Simulation summary

an isolated pair of neutral Si and Ni atoms, lowest electronic state found | scalar-relativistic r2SCAN | energy of the next electron configuration found above the lowest (1 Å apart): 0.23 eV | energy of the next electron configuration found above the lowest (1.1 Å apart): 0.25 eV | energy of the next electron configuration found above the lowest (1.2 Å apart): 0.44 eV | energy of the next electron configuration found above the lowest (1.3 Å apart): 0.04 eV | energy of the next electron configuration found above the lowest (1.4 Å apart): 0.24 eV | energy of the next electron configuration found above the lowest (1.5 Å apart): 0.43 eV
HCOOH/amorphous InGaZnO4 adsorption system with a bare substrate, coverage 0.86 per nm², reacted: split into CHO2 (on In and Zn) and H (on O), 1 O-H bond opened | ωB97M-V//r2SCAN+rVV10 (remark: not checked against measurements; one small patch, and a learned potential made the glass; other products may be lower) | reactive adsorption energy from the gas (negative if exothermic): -2.43 eV
AlCl3 on hydroxylated monoclinic ZrO2(-111) with 4.5 bridging OH per nm², molecularly adsorbed at 0.75 per nm² | RPBE-D3//r2SCAN+rVV10 (remark: not checked against measurements; a bond of the surface opens) | adsorption energy (against half a free Al2Cl6 molecule): -2.44 eV
Co2ScSi2 (space group I4/mmm, No. 139), (100) single crystal, transport along [010], fully diffuse surface scattering (p = 0) | r2SCAN + a Boltzmann size-effect model (remark: not checked against measurements; its bulk resistivity comes from a calculation that missed its lab check) | thin-film resistivity at 295 K (5 nm thick): 35.7 μΩ cm | thin-film resistivity at 295 K (10 nm thick): 27.5 μΩ cm | thin-film resistivity at 295 K (20 nm thick): 22.9 μΩ cm
substitutional defect Cu_Pt in an unsupported 1T-PtSe2 sheet one monolayer thick | r2SCAN+rVV10 with spin–orbit coupling (remark: such values missed their lab check) | transition level above valence band (-1/-2): 2.03 eV | transition level below conduction band (-1/-2): -0.63 eV | transition level relative to the vacuum level (-1/-2): -3.72 eV
amorphous HfO2 with 6.7 OH groups/nm², surface Hf atom (bonded to 6 O, and to S of the adsorbate; 3.3 Å below the adsorbate-free surface's top heavy atom) beside intact adsorbed MeSH, adsorption density 0.84 nm⁻² | r2SCAN ΔSCF on r2SCAN+rVV10 geometries (remark: its lab check passed, but had no case like this; one small patch, and a learned potential made the glass; less sure for a transition metal in a compound) | core-level Hf 4f7/2 binding-energy shift (relative to the substrate's own line): 0.21 eV | initial-state part of the Hf 4f7/2 shift (relative to the substrate's own line): 0.16 eV | final-state (screening) part of the Hf 4f7/2 shift (relative to the substrate's own line): 0.05 eV
alpha-quartz SiO2 (space group P3221), interstitial F next to interstitial H, charge +1, spin 1/2, about C1 symmetry, nucleus: O with 2 Si at 1.62 Å, 2.86 Å from the atom with the most spin | PBEsol on HSE06 geometries (remark: HSE06, which gave the structure, may spread the hole too far) | isotropic ¹⁷O hyperfine coupling a: -4.91 MHz | axial ¹⁷O hyperfine coupling b (A∥ = a + 2b): -4.32 MHz | quadrupole coupling eQVzz/h of ¹⁷O: -5.03 MHz | net spin on the atom (in its Voronoi cell): 0.026 electrons
amorphous SiCN:H dielectric whose H atomic fraction is 39% (represented by Si36N22C28H54), reaction Si-CH3 + HBr → Si-Br + CH4 of one molecule with one Si-CH3 bond, scission of one 1.87 Å bond chosen for its low-lying transition state, with 1 N and 3 C around the attacked silicon and 3 H and 1 Si around the leaving carbon, whose other bonds lie 111°, 111° and 112° from it | PBE0-D3(BJ) on r2SCAN+rVV10 geometries (remark: barely checked against measurements; the glass is a bond-switching model; probably about 0.2 eV too low, to judge by coupled cluster on molecules; the highest of 2 saddles; a higher saddle may lie on the way) | transition-state energy (relative to the free gas and the empty glass): 0.47 eV | activation barrier (from the molecule's lowest state beside the bond): 0.77 eV
amorphous gallium-zinc oxide (1:5 Ga:Zn), Zn atom (neighbours O at 1.94, 1.95, 1.98 and 1.99 Å; nearest metal Ga at 3.03 Å; 4.55 Å from the defect) at an O vacancy (charge +1; the missing O was bonded to 1 Ga and 2 Zn; nearest metals Ga at 1.8 Å, Zn at 2.0 Å, Zn at 2.7 Å, Zn at 2.8 Å and Zn at 2.8 Å) | LAK on r2SCAN geometries (remark: a learned potential made the glass; this form is never the stable one in HSE06) | net s spin on the atom (in its PAW sphere): 0.002 electrons | net p spin on the atom (in its PAW sphere): 0.001 electrons | net d spin on the atom (in its PAW sphere): 0.002 electrons
β-Si3N4 (space group P63/m), La on Si's site, charge -1, La relaxed off the site, like an interstitial beside a vacancy, no free-carrier scattering, 1e20 defects/cm³, 300 K, relaxation-time approximation | PBEsol (partly with r2SCAN force constants) + T-matrix and Boltzmann transport (remark: the same calculation in r2SCAN missed its lab check on dopants that give free carriers; the defect's scattering is probably a little low; this method makes the pure crystal's conductivity far too high) | phonon frequency (below which 50% of the heat is carried): 4.0 THz | phonon mean free path (below which 50% of the heat is carried): 77 nm
non-crystalline In–Ga–Zn oxide with [In]:[Ga]:[Zn] = 2:3:1, Ga atom (bonded to 5 O; 2.35 Å from the defect) at interstitial H (charge -1; as a hydroxyl; nearest metals Ga at 2.3 Å, Ga at 2.4 Å, Ga at 2.5 Å, In at 2.5 Å and In at 2.8 Å) | r2SCAN meta-GGA (remark: not checked against measurements; a learned potential made the glass; it may ionize in a larger cell; metals trap two of the electrons, and in HSE06 such forms are almost never as stable as charge +1; without the cell's charged background, about 0.2 eV higher per unit of positive charge; with the core hole its sign may differ) | initial-state Ga 1s binding-energy shift (relative to its element's mean in the defect-free film): -0.39 eV | initial-state Ga 1s binding-energy shift (relative to the same atom without the defect): 0.12 eV
V_O+H complex in a-InGaO with In:Ga = 1:5, q = +1, d(H–Ga) = 1.65 Å, d(H–In) = 2.01 Å, d_min(H···O) = 2.65 Å | r2SCAN meta-GGA (remark: a learned potential made the glass; this method's wavenumbers just missed their lab check) | highest harmonic wavenumber of H: 1533 cm-1 | Bader charge of H: -0.45 e
rutile SnO2 (space group P42/mnm), Al on Sn's site next to Ta on Sn's site, charge 0, atom: Ta with 6 O at 1.95 to 2.07 Å, part of the defect | PBEsol ΔSCF on r2SCAN geometries (remark: such values missed their lab check, which had only other elements; the frozen core may make Ta's shifts 10 to 20% too large) | core-level Ta 4f binding-energy shift (relative to Ta on Sn's site at charge +1): -0.42 eV
Mo ad-cluster of 2 atoms on a freestanding MoS2 sheet one layer thick, lacking one in 16 of its top S atoms, adsorbed without reacting with the surface | rev-vdW-DF2 (remark: the same calculation in r2SCAN+rVV10 missed its lab check; only one of the forms has an atom in the vacancy; rests on an intact structure that is metastable against reacting with the surface; the flat form isn't level) | energy of the heaped or upright form less the flat-lying form: 2.93 eV
gaseous InH2(NEtMe)⁺, doublet, cation of: (ethylmethylamido)dihydridoindium | ωB97X-D3(BJ) | Hirshfeld charge on the In atom: 0.68 e | Hirshfeld charge on each lone H on the central In: -0.08 e | Hirshfeld charge on the ethylmethylamido ligand: 0.48 e | Hirshfeld spin population on the In atom: 0.02 | Hirshfeld spin population on each lone H on the central In: 0.01 | Hirshfeld spin population on the ethylmethylamido ligand: 0.97
supported Pd_6 cluster on a graphene sheet, most stable configuration found, no reaction with the surface | r2SCAN+rVV10 (remark: this method missed its lab check) | binding energy per atom against isolated adatoms (positive if bound): 1.05 eV | energy to detach one atom as an isolated adatom: 1.64 eV | binding energy per atom against free atoms (positive if bound): 2.56 eV | energy to split into adsorbed clusters of 4 and 2 atoms: 2.48 eV | energy to split into adsorbed clusters of 3 and 3 atoms: 3.33 eV
4H-SiC (space group P63mc), vacancy of Si, 4H polytype, charge -1, spin 3/2, on the hexagonal site of Si, about C3v symmetry | r2SCAN on HSE06 geometries | net spin on all the C atoms: 2.88 electrons | net spin on all the Si atoms: 0.12 electrons
amorphous In-Ga-Zn oxide (In:Ga:Zn = 2:1:2), O atom (bonded to 2 In and 2 Zn; to 1 In and 2 Zn without the defect; 2.83 Å from the defect) at an O vacancy holding one H (charge -1; as H on metal; the missing O was bonded to 2 In and 2 Zn; nearest metals In at 2.2 Å, In at 2.2 Å, Zn at 2.5 Å, Zn at 2.9 Å and Zn at 3.0 Å) | r2SCAN meta-GGA (remark: not checked against measurements; a learned potential made the glass; it may ionize in a larger cell; metals trap two of the electrons, and in HSE06 such forms are almost never as stable as charge +1; includes a lasting rearrangement of the glass; without the cell's charged background, about 0.2 eV higher per unit of positive charge; with the core hole its sign may differ) | initial-state O 1s binding-energy shift (relative to its element's mean in the defect-free film): 0.36 eV | initial-state O 1s binding-energy shift (relative to the same atom without the defect): 0.46 eV
thermal ALD of Rh on Rh(111) using sequential pulses of Rh(C2H4)2(acac), O3 and H2, doses: 10 Pa for 2 s then 100 Pa for 10 s then 100 Pa for 10 s, with 5 s purges, acac: acetylacetonate | a mean-field microkinetic model on rev-vdW-DF2 (worse than guessing on published processes) (remark: this model missed its lab check; the model has no sink for the precursor's carbon, so any that stays limits growth; the precursor may go on decomposing, so the real window may end far lower; the film may be impure; near this end, deposition starts late, within 200 more cycles) | lowest temperature of the ALD window (scanned from 50 to 400 °C): 75 °C
H/Si(001)-(2×1), H-covered everywhere but the reaction site, reaction Cl* + H* → HCl(g) (recombinative desorption; both atoms leave one Ge atom) with both atoms from the first of two neighbouring top atoms that aren't dimerised (GeH-Cl and GeH-H), slab model with a 2.36 nm² lateral cell | HSE06-D3(BJ)//r2SCAN+rVV10 (remark: r2SCAN+rVV10 missed its lab check on barriers) | activation barrier: 1.99 eV | reverse barrier (from the adsorbed products): 0.77 eV
Mo3Al (space group Pm-3n), randomly placed interstitial O atoms, 6.2 per 100 lattice sites, atoms at rest, averaged over directions | LDA + Kubo-Greenwood on PBEsol geometries (remark: not checked against measurements) | residual resistivity: 103 μΩ cm | residual resistivity per defect concentration: 16 μΩ cm per % of sites
B-doped layered hexagonal AlN (16.7% of cation sites, layers held flat), pinned to the wurtzite polymorph's (0001) surface mesh, biaxial in-plane strain of -3%, cation disorder from a single Al40B8N48 SQS | DFT (PBEsol) (remark: not checked against measurements) | energy relative to the wurtzite film: 465.7 meV per formula unit
gaseous AlF(NH2)2⁺, doublet, cation of: diamidofluoroaluminium | ωB97X-D3(BJ) | zero-point energy: 1.450 eV | lowest harmonic wavenumber: 150 cm-1 | highest harmonic wavenumber: 3671 cm-1
O interstitial in an Pt(111)/amorphous HfO2/Pt(111) stack, 1.7 Å from the outermost electrode layer at interface 1, areal density 9.9×10¹³ cm⁻² | LAK (remark: one site in one model; the defect moves or rebonds away from this site; includes a wider rearrangement of the stack; run without spin; not checked against measurements) | formation energy at the electrode's Fermi level (against O2 molecules): -1.64 eV